DFT results

compound; case; theory; result
a perfect crystal of fcc Au; pulled normal to (111) at 0 K with the lateral lattice held and no shear, in its smallest cell, which allows no slip, tension positive; r²SCAN; "normal stress under 0% tensile strain 0.1 GPa; normal stress under 3% tensile strain 4.3 GPa; normal stress under 6% tensile strain 8.0 GPa; normal stress under 9% tensile strain 10.6 GPa; normal stress under 12% tensile strain 12.2 GPa; normal stress under 15% tensile strain 12.9 GPa"
fcc Cu Σ5(210)[001] symmetric tilt grain boundary with substitutional Au; one gold atom for every 0.14 nm² of grain boundary, elongated normal to it at 0 K with transverse dimensions constrained, 30-site bicrystal of least width 3.6 Å, boundaries separated by 12 Å, strain based on the clean bicrystal's length, positive values tensile; r²SCAN; "normal stress under 18% tensile strain 18.2 GPa; normal stress under 21% tensile strain 19.3 GPa"
interstitial O at the Σ5 (310)[001] symmetric tilt grain boundary in bcc Mo; one oxygen atom for every 0.31 nm² of grain boundary, elongated normal to it at 0 K with transverse dimensions constrained, 52-site bicrystal of least width 5.2 Å, boundaries separated by 13 Å, strain based on the clean bicrystal's length, positive values tensile; r²SCAN; "normal stress under 0% tensile strain -3.2 GPa; normal stress under 3% tensile strain 8.9 GPa; normal stress under 6% tensile strain 16.3 GPa; normal stress under 9% tensile strain 20.8 GPa"
a perfect crystal of hcp Ru; pulled normal to (10-15) at 0 K with the lateral lattice held and no shear, in its smallest cell, which allows no slip, tension positive; r²SCAN; "normal stress under 13.5% tensile strain 40.0 GPa; normal stress under 15% tensile strain 37.9 GPa; normal stress under 18% tensile strain 34.3 GPa"